Calculations on cubic BaCd4La intermetallic (No. 216) with PET-OMat-S (machine-learned potential) yield an E_f of -0.28 eV/atom.
With evGW0@PBEsol, we obtain for rhombohedral indium gallium zinc oxide (InGaZnO4) (No. 160) ([0001]–[11-20] shear strain: +4.5%) a calculated bandgap of 3.15 eV. Experimentally, unstrained InGaZnO4 (phase not stated) has a band gap of 3.4 eV.